HSE06 run on O vacancy near the interface of orthorhombic HfO₂(100) on amorphous Al₂O₃, 3-coordinated site (all Al) in amorphous Al₂O₃, 5.1 Å away from interface 2 (remark: one site in one model; a metastable level; a lower structure may be missing; this method missed its lab check; includes rebonding) finished: unrelaxed +1 → +2 transition level above the valence band of orthorhombic HfO₂ = 1.02 eV, E(q = +2, geometry of q = +1) − E(q = +2, relaxed geometry) = 2.40 eV, configuration coordinate displacement ΔQ for the +2/+1 transition = 10.5 amu^½ Å
HSE06 run on O interstitial near the o-HfO₂(100)/a-SiO₂ interface, within amorphous SiO₂, 1.2 Å off interface 1, attached to 2 O in charge state q = +2, to 1 Hf and 1 Si in charge state q = -2 (remark: one site in one model; a metastable level; this method missed its lab check; includes rebonding) finished: unrelaxed -1 → 0 transition level above the valence band of orthorhombic HfO₂ = 0.28 eV, E(q = 0, geometry of q = -1) − E(q = 0, relaxed geometry) = 2.46 eV, configuration coordinate displacement ΔQ for the 0/-1 transition = 12.1 amu^½ Å